DFT results

interstitial hydrogen near the interface between amorphous HfO2 and monolayer WSe2, host a-HfO2, depth from interface 1: 5.3 Å, bonded neighbors: 1 O at q = +1, 3 Hf at q = -1; r²SCAN+rVV10 (remark: one site in one model; its depth differs with its charge; the same calculation in HSE06 missed its lab check); +1/-1 transition energy above the valence-band top of single-layer WSe2 1.27 eV
MgZn3Se4 (P-43m), W in an interstitial position, atomically ordered alloy; HSE; W–Se nearest-neighbour bond length for charge +3 2.69 Å; W–Zn nearest-neighbour bond length for charge +2 2.62 Å; W–Zn nearest-neighbour bond length for charge +1 2.61 Å; W–Zn nearest-neighbour bond length for charge 0 2.51 Å
(001)-oriented Si with an otherwise H-saturated 2×1 surface reconstruction, reaction F* + H* → HF(g) (recombinative desorption) at facing atoms of two dimer rows (Ge-F and Ge-H), 2.36 nm² supercell; RPBE//r²SCAN+rVV10 (remark: r2SCAN+rVV10 missed its lab check on barriers; a state with two lone dangling bonds may have a lower, spin-polarized form); Ea 1.90 eV; reverse barrier from the adsorbed products 0.29 eV; overall Ea (max. rise from any state to a later state, incl. desorption) 1.90 eV
amorphous In-Ga-Zn oxide (In:Ga:Zn = 3:2:1), H atom (of a hydroxyl; nearest O at 0.983 and 1.81 Å; its O has Ga at 2.04 Å (which has 5 O), In at 2.19 Å (6 O), In at 2.27 Å (4 O)) at interstitial H (charge -1; as a hydroxyl; nearest metals Ga at 2.5 Å, Ga at 2.6 Å, Ga at 2.6 Å, In at 2.8 Å and In at 2.8 Å); HSE06 on r²SCAN geometries (remark: such values missed their lab check, which had only other elements; a learned potential made the glass; it may ionize in a larger cell; metals trap two of the electrons, and in HSE06 such forms are almost never as stable as charge +1; includes a lasting rearrangement of the glass); ²H NMR quadrupolar coupling parameter C_Q 0.237 MHz; electric-field-gradient (EFG) asymmetry η 0.04
diamond cubic Si (Fd-3m), S on Si's site next to Se on Si's site, charge +2, C3v symmetry; PBEsol at r²SCAN's lattice; mean bond length d_S–Si from the defect S to its 3 nearest Si atoms (64-atom host supercell, 1×1×1 k-mesh) 2.286 Å
Al(CH3)2Cl* → Al(CH3)2* + Cl* on Al-precovered Al/Ni-terminated NiAl(110) (12.8 Al/nm²), surface cell area 0.94 nm²; harmonic transition-state theory on r²SCAN+rVV10//rev-vdW-DF2 (remark: the same calculation in rev-vdW-DF2 missed its lab check on clean surfaces' barriers; an adsorbed state may be short-lived; the surface itself rearranges; further bonds break past the saddle); log10(k_rev/s⁻¹) at 300 °C, per site at unit coverages 11.0
Hf0.25Zr0.75O2 with the monoclinic P21/c structure and 6.25% cationic substitution by Si, fully relaxed, single Zr23Hf7Si2O64 SQS; DFT-LDA (remark: not checked against measurements); smallest pseudocubic lattice constant 5.098 Å; intermediate axis length of the pseudocubic unit cell 5.106 Å; longest pseudocubic axis 5.292 Å
diffusion of the pair of substitutional Ni and a vacancy on Si sites along the (131) twin boundary in C54 TiSi2, with a the shortest axis and c the longest; RPBE (remark: not checked against measurements); ΔEm ([10-1]) 1.49 eV; in-plane diffusion barrier ⊥ [10-1] 1.58 eV; lowest activation energy for migration along the boundary minus that in the bulk 0.71 eV; migration barrier in the easiest direction minus the bulk's, plus the segregation energy -1.10 eV
beta-trisilicon tetranitride, Al on the Si site paired with antisite Si on the N sublattice, most stable geometry for each charge state; HSE (remark: not checked against measurements); ΔE_form at ε_vol = -1.5% (hydrostatic), q = +2, EF at VBM 220 meV; ΔE_form at ε_vol = +1.5% (hydrostatic), q = +2, EF at VBM -234 meV; strain-induced shift in formation energy under -2% in-plane biaxial strain on (001), q = +2, EF = E_VBM 670 meV; strain-induced shift in formation energy under +2% in-plane biaxial strain on (001), q = +2, EF = E_VBM -806 meV; formation energy at -1% strain under [100] uniaxial stress relative to the unstrained crystal, charge state +2, energetically most favourable orientation, Fermi level at the valence band maximum -92 meV; formation energy at +1% strain under [100] uniaxial stress relative to the unstrained crystal, charge state +2, energetically most favourable orientation, Fermi level at the valence band maximum -248 meV
wurtzite AlN (P63mc), O on N's site next to Y on Al's site, charge 0, spin 1/2, about C1 symmetry; r²SCAN on HSE06 geometries (remark: this charge is never the stable one); net unpaired spin on all aluminum atoms combined 0.42 electrons; net unpaired spin on all nitrogen atoms combined 0.28 electrons; net unpaired spin on all oxygen atoms combined 0.08 electrons; net unpaired spin on all yttrium atoms combined 0.23 electrons
monoclinic ZrO2 (P21/c), Ta on Zr's site, charge 0, spin 1/2, about C1 symmetry, nucleus: Zr with 7 O at 2.05 to 2.28 Å, 3.44 Å from the atom with the most spin; DD-PBE0 on HSE06 geometries; site spin magnetisation (Voronoi-cell integration) 0.013 electrons
VN (vanadium(III) nitride) (P-6m2), vacancy-assisted Zn migration, occupying the N lattice site, associated with a missing N atom; optB86b-vdW on r²SCAN geometries (remark: the same calculation in r2SCAN missed its lab check; an upper bound; a structure wasn't relaxed in its final electronic state); extrinsic diffusion activation energy (fixed vacancy concentration) 2.35 eV